monoclinic HfO2, La–Cu defect pair (La_{Hf}–Cu_{i}), charge +1, spin 1/2, about C1 symmetry, nucleus: O with 1 Cu at 1.92 Å and 3 Hf at 2.13 to 2.21 Å, 1.92 Å from the atom with the most spin by PBEsol on HSE06 geometries => isotropic ¹⁷O HFCC -34.4 MHz, uniaxial hyperfine constant b of the oxygen-17 nucleus (A∥ = a + 2b) -19.4 MHz, ¹⁷O nuclear quadrupole coupling e²Qq/h -3.65 MHz, atomic spin population (Voronoi partitioning) 0.116 electrons
alpha-quartz SiO2 (space group P3221), Zr on Si's site next to interstitial Cu, charge +2, spin 1/2, about C1 symmetry, nucleus: O with 1 Si at 1.65 Å, 1 Zr at 2.03 Å and 1 Cu at 2.05 Å, 2.05 Å from the atom with the most spin by PBEsol on HSE06 geometries => isotropic ¹⁷O HFCC -36.3 MHz, uniaxial hyperfine constant b of the oxygen-17 nucleus (A∥ = a + 2b) -15.2 MHz, ¹⁷O nuclear quadrupole coupling e²Qq/h 3.80 MHz, atomic spin population (Voronoi partitioning) 0.090 electrons